Compound, System, Functional, Remark, Nitrogen 1s binding energy minus its average over the interior of the amorphous Si₃N₄ lacking the defect [eV]
Si₃N₄/Si(001), N atom (bonded to 3 Si at 1.66 to 1.83 Å; 3.4 Å from the defect's centre; 2.5 Å into the amorphous Si3N4 from the interface) at an N vacancy (charge +1; 3.2 Å into the amorphous Si3N4 from the interface) in a stack, r2SCAN ΔSCF on HSE06 geometries, atoms' shifts narrowly missed their lab check; one small model of the interface, 0.67